Simulation summary

Within r2SCAN, vacancy-mediated migration of K in Hf (P6_3/mmc, #194) (on Hf's site, paired with a vacancy of Hf) is found to have a local magnetic moment on K in the transition state of 0.01 Bohr magnetons, a relaxation volume ΔV_rel at the transition state of 0.6 Å3 and a shortest K–Hf separation in the transition-state geometry of 3.09 angstrom.